Calculated properties

When a sulfur-for-fluorine substitution (S_F) in orthorhombic KCaF3 (Pnma) (8d site (0.21, 0.54, 0.71)) is calculated with r2SCAN with HSE06 band edges (remark: further charges may be stable), the transition level above valence band (0/-1) is 4.96 eV and the transition level below conduction band (0/-1) is 4.01 eV.
When a (010)-oriented Ta3O7F surface (Cmmm) (O-terminated, with Ta beneath) is calculated with DFT (r2SCAN), the tensile surface stress averaged over directions is 3.0 N/m.
When a (001)-oriented Sm2BiO2 surface (I4/mmm) (Sm-terminated, with 2 O beneath) is calculated with DFT (r2SCAN), the work function is 3.85 eV.
When the (011) surface of CaNiPt (Imma) (ending in Ca over Ni2Pt) is calculated with DFT (r2SCAN), the work function is 2.15 eV.
We ran DFT (r2SCAN) on the (101) surface of Zr4N3 (I4/mmm) (ending in ZrN over ZrN and ZrN) and found that its work function is 2.83 eV.
We ran DFT (r2SCAN) on a dilute Hf solute on Fe's site in tetragonal Fe2B (I4/mcm) and found that its heat of solution at saturation is 2.74 eV, its change of volume is 9.0 Å³ per solute atom and its solute moment is -0.2 μB.
We ran r2SCAN+rVV10 on AgC2S2O6F6 (P-1) and found that its net magnetic moment is 0.00 μB/atom.
We ran r2SCAN with HSE06 band edges on a calcium-on-zirconium antisite defect (Ca_Zr) in Ca2ZrO4 (Pbam) (remark: further charges may be stable) and found that its unpaired electrons (charge -1) is 1 and its unpaired electrons (charge -2) is 0.00.
When a (101)-oriented TbPd2Si2 surface (I4/mmm) (terminated by half a plane of Tb, with Pd beneath) is calculated with DFT (r2SCAN), the work function is 3.44 eV.
We ran DFT (r2SCAN) on a (001)-oriented PrRh2Ge2 surface (I4/mmm) (terminated by half a plane of Pr, with Ge beneath) and found that its surface energy is 1.28 J/m2.
We ran hybrid DFT (HSE06) on the (110) surface of MgHg3S4 (P-43m) (ending in Hg2S2 over MgHgS2, from the bulk band edges) and found that its ionization energy is 6.59 eV.
When a (10-11)-oriented Bi2Si3O9 surface (P63/m) (SiO-terminated, with O beneath) is calculated with DFT (r2SCAN), the empty surface states below conduction bottom is 0.13 eV and the tensile surface stress averaged over directions is -0.5 N/m.
When the (010) surface of MgNb2O6 (Pbcn) (ending in 6 O over Mg, from the bulk band edges) is calculated with DFT (r2SCAN), the ionization energy is 7.78 eV.
When a (001)-oriented Ba2InSn surface (P21/m) (Ba-terminated, with Sn beneath, from the bulk band edges) is calculated with hybrid DFT (HSE06), the electron affinity is 1.58 eV.
When Al on Mg's site in Mg2ZnS3 (Cc) (site 4a at 0 0.08 0, in the growth that favours it most) is calculated with r2SCAN with HSE06 band edges, the formation energy with Fermi level in mid gap is -0.50 eV.
We ran r2SCAN with HSE06 band edges on a cobalt-for-magnesium substitution (Co_Mg) in high-pressure clinoenstatite (MgSiO3) (at (0, 0.1, 0.25) on a 4e lattice site) and found that its unpaired electrons (charge +2) is 1, its unpaired electrons (charge +1) is 0.00, its unpaired electrons (charge 0) is 3 and its unpaired electrons (charge -1) is 2.